Formula  Symmetry  System  Method  Energy relative to the C2 order with 67% unlike pairs [meV/atom]
GeSiS2Se2  P1  P1 order with 67% unlike pairs  PET-OMAD-S (machine-learned potential)  0.073